With r2SCAN+U, we obtain for V7Ba8O22 in No. 12 an energy separation between the spin-up and spin-down valence band maxima of 2.21 eV and an opposite-spin conduction band edge above the CBM of 0.42 eV.
With DFT (r2SCAN), we obtain for AcAgHg2F8 in I-4m2 a VB1–VB2 splitting of 0.01 eV.
With hybrid DFT (HSE06), we obtain for AcZnCsF6 in No. 74 a calculated band-gap energy of 6.99 eV.
Calculations on RhMgCa2Ba in No. 123 with DFT (r2SCAN) yield a volume of 32.9 A^3/atom.
With DFT (r2SCAN), we obtain for NaSr3PdO6 in R-3c an incompressibility of 103 GPa.
With r2SCAN+rVV10, we obtain for La3Se4 in I-43d a real part of the dielectric function at 633 nm of 6.1 and an imaginary part of the dielectric function at 633 nm of 1.7.
With r2SCAN+rVV10, we obtain for C11H7O3Re in No. 2 a VB1–VB2 splitting of 0.01 eV.
With hybrid DFT (HSE06), we obtain for La6As2Te3Se in No. 12 a calculated band gap with SOC of 0.00 eV.